First-principles data

Crystal	Case	Method	Remark	Result
the aqueous cleavage of the In-O bond of In(OH)2(H2O)-OIn(OH)2(H2O) (a cluster model of In2O3) by H2SO4	3 further explicit waters, etchant at 1 mol/L, its parts already together, a path on which the metal first binds the new group	r2SCAN-D4/SMD//B3LYP-D4	this method missed its lab check; includes the metal's uptake of water; the metal may hold too few waters; forms with a further bridge, which can be much lower, were left out	Gibbs free energy of the intermediate (bond intact, new non-water ligand on the metal) relative to the separated reactants at 25 °C -159.1 kJ/mol; G(TS2) − G(separated reactants) for the In–O bond-breaking step at 25 °C -106.4 kJ/mol; ΔG<sub>PC</sub> relative to isolated reactants (T = 25 °C) -124.2 kJ/mol
aqueous etching of the Hf–O linkage of the cluster Hf(OH)<sub>3</sub>-OY(OH)<sub>2</sub>(H<sub>2</sub>O), a model of doped or mixed HfO<sub>2</sub>, by HF	explicit solvation by 3 further H2O, 1 mol dm⁻³ etchant, mechanism in which the metal first coordinates the new ligand	PBE0-D3(BJ)/SMD//B3LYP-D4	this method missed its lab check; a structure keeps a stray imaginary mode; includes the metal's uptake of water; the metal may hold too few waters; forms with a further bridge, which can be much lower, were left out	Gibbs free energy of the intermediate (bond intact, new non-water ligand on the metal) relative to the separated reactants at 25 °C -128.1 kJ/mol
aqueous Y(OH)<sub>2</sub>(H<sub>2</sub>O)-OY(OH)<sub>2</sub>(H<sub>2</sub>O) + HCl reaction (Y–O cleavage, Y<sub>2</sub>O<sub>3</sub> cluster model)	3 more waters included explicitly, 1 mol dm⁻³ etchant with its components already associated, metal first takes up the new ligand	LC-ωPBE-D3(BJ)/SMD//B3LYP-D4	this method missed its lab check; includes the metal's uptake of water; the metal may hold too few waters; forms with a further bridge, which can be much lower, were left out	Gibbs free energy of the intermediate (bond intact, new non-water ligand on the metal) relative to the separated reactants at 25 °C -135.6 kJ/mol; ΔG<sub>PC</sub> relative to isolated reactants (T = 25 °C) -108.6 kJ/mol
GaCl<sub>2</sub>(H<sub>2</sub>O)–SbH<sub>2</sub> + H<sub>3</sub>O⁺(aq) (Ga–Sb acid hydrolysis, GaSb cluster model)	3 extra explicit H2O, [etchant] = 1 M, hydrolysis pathway	ωB97M-V/C-PCM//B3LYP-D4	this method missed its lab check; includes the metal's uptake of water; the metal may hold too few waters	Gibbs free energy of the intermediate (bond intact, no new ligand other than water on the metal) relative to the separated reactants at 25 °C 50.2 kJ/mol
aqueous-phase reaction of Ge(OH)<sub>3</sub>-OH with F⁻ that breaks the Ge–O bond	1 M etchant, 3 more waters treated explicitly, associative channel	r2SCAN-D4/SMD//B3LYP-D4	this method missed its lab check	G<sub>rel</sub> of the intermediate (adduct, 25 °C, separated reactants as reference) 2.9 kJ/mol; ΔG(separated reactants → TS2) for Ge–O bond cleavage with 2 transfers of H at 25 °C 54.3 kJ/mol; ΔG<sub>PC</sub> relative to isolated reactants (T = 25 °C) 32.5 kJ/mol
the aqueous cleavage of the Zn-O bond of Zn(OH)(H2O)2-OZn(OH)(H2O)2 (a cluster model of an oxide of In, Ga, Zn or Sn, such as IGZO or ITO) by H2O2 (keeping its O-O bond)	3 further explicit waters, etchant at 1 mol/L, a path on which the metal first binds the new group	LC-ωPBE-D3(BJ)/SMD//B3LYP-D4	this method missed its lab check; includes the metal's uptake of water; the metal may hold too few waters; forms with a further bridge, which can be much lower, were left out	Gibbs free energy of the intermediate (bond intact, new non-water ligand on the metal) relative to the separated reactants at 25 °C 1.8 kJ/mol; ΔG<sub>PC</sub> relative to isolated reactants (T = 25 °C) 16.5 kJ/mol